First-principles data

interstitial N at the coincidence interface of RuAl(110) with N-terminated TiN(111), 1 solute per 1.64 nm², 13:21 surface unit cell match, twist angle 11.3°, TiN strain 1.7% and -1.2% by DFT-r2SCAN (remark: not checked against measurements; an idealized interface, with no sites tried inside the TiN; the host has moments that may be an artifact) => free surface segregation energy, bulk RuAl interstitial site → TiN fracture surface (negative when surface-bound) 0.17 eV
interstitial B at the coincidence interface of RuAl(110) with Ta-terminated WC-type TaN(0001), one solute atom per 1.51 nm², matched at 6:10 surface cells, rotated by 24.7°, TaN strained by 1.6% and -0.5% by DFT-r2SCAN (remark: not checked against measurements; an idealized interface, with no sites tried inside the TaN; its electronic state is unsure; the host has moments that may be an artifact; the conductor would break within itself first) => free surface segregation energy, bulk RuAl interstitial site → RuAl fracture surface (negative when surface-bound) -1.15 eV
interstitial H at the RuAl(110)/Si-terminated 3C-SiC(111) interface, 1 solute per 1.64 nm², 13:20 surface unit cell match, twist angle 16.1°, SiC strain 0.8% and -1.3% by DFT-r2SCAN (remark: not checked against measurements; an idealized interface, with no sites tried inside the SiC; includes a transfer of charge that parted faces wouldn't have) => free surface segregation energy, bulk RuAl interstitial site → SiC fracture surface (negative when surface-bound) -1.88 eV
interstitial hydrogen at the commensurate Ti(0001)/RuAl(110) interface, solute coverage 1 atom per 1.26 nm², 10:18 coincidence cell, 5.3° rotation, Ti strained -2.2% and -4.2% by DFT-r2SCAN (remark: not checked against measurements; an idealized interface, with no sites tried inside the Ti; the conductor would break within itself first) => free-surface segregation energy from an interstitial site in bulk RuAl (negative if bound) (solute on the Ti fracture surface) -1.55 eV
interstitial H at the metastable form of the coincidence interface of RuAl(110) with O-terminated α-quartz SiO2(0001), 1 solute per 1.26 nm², 10:6 surface unit cell match, twist angle 0°, SiO$_2$ strain 1.1% and -1% by DFT-r2SCAN (remark: not checked against measurements; an idealized interface, with no sites tried inside the SiO2; the partner has distorted; the clean interface may be only metastable; may not be fully relaxed; the host has moments that may be an artifact; the interface was relaxed in a higher electronic state; the conductor would break within itself first; the fracture surfaces are metastable; the bare oxygen-rich face may have a lower form) => free surface segregation energy, bulk RuAl interstitial site → RuAl fracture surface (negative when surface-bound) -1.04 eV